Calculated properties

| crystal | system | functional | remark | ⁶⁹Ga quadrupolar coupling constant CQ [MHz] | asymmetry parameter η | Voronoi spin population of the atom [electrons] | s contribution to the site's PAW-sphere spin magnetisation [electrons] | site-projected net spin of p character (PAW sphere) [electrons] | integrated d spin density inside the atomic PAW sphere [electrons] |
|---|---|---|---|---|---|---|---|---|---|
| wurtzite GaN | Pt interstitial defect, charge +3, spin 1/2, about C1 symmetry, nucleus: Ga with 4 N at 1.93 to 1.98 Å, 4.32 Å from the atom with the most spin | HSE06 hybrid DFT | this charge is never the stable one | 22.4 | 0.03 | 0.026 | 0.005 | 0.022 | 0.004 |